[r²SCAN] Y2Ti2O7 in P-1: net magnetization = 0.00 μB/atom
[r²SCAN] Zr3Mn2Co6GeSb4 in R3m: incompressibility = 141 GPa
[HSE] LiSc(CN2)2 in C2/m: total (electronic + ionic) dielectric constant = 13.7
[Boltzmann equation in PBEsol] BaCaMgWN4 in P21/c, temperature: 300: PBEsol-BTE ⟨κ_lat⟩ at 300 K = 3.09 W m-1 K-1, smallest principal value of the PBEsol BTE lattice thermal conductivity tensor at 300 K = 1.99 W m-1 K-1, κL,max/κL,min at 300 K from the PBEsol phonon BTE = 2.03, average fractional linewidth Γ/ω at T = 300 K from the phonon BTE with PBEsol force constants = 2.37 %, interband tunnelling share of κ_lat at 300 K (Boltzmann equation, PBEsol functional) = 12.16 %
[r2SCANh] PbBiTe4 in R-3m: calculated energy band gap = 0.82 eV
[r²SCAN] RbTe2O6 in Fd-3m: density = 5.18 g cm⁻³, formation energy with respect to competing phases = 13 meV per atom, energy of cohesion = 3.74 eV atom⁻¹, total density of states (TDOS) at EF = 0.04 per eV per atom
[HSE] ZnSnO2F2 in Pmma: calculated energy band gap = 3.63 eV
[r²SCAN] Zn5Ga12O2N14 in Pm: formation energy from the elements = -0.65 eV atom⁻¹
[r2SCAN, for the best-conducting or the mean polarisation] Hf2Ni2Sn in P42/mnm (remark: above a zero of ε1 at 0.40 eV that is too damped to count): lowest plasmon energy ħω_p (highest-conductivity or averaged polarization) = 16.73 eV
[r²SCAN] Ir2InSb(10-10) slab in P-6m2: E_surf = 1.22 J/m²
[r²SCAN] Pb4Ti3GeO12 in I4mm: formation energy from the elements = -2.29 eV atom⁻¹
[r2SCAN+rVV10] InS in P63/mmc: calculated Kane energy parameter of the lowest vertical band-to-band transition = 2.62 eV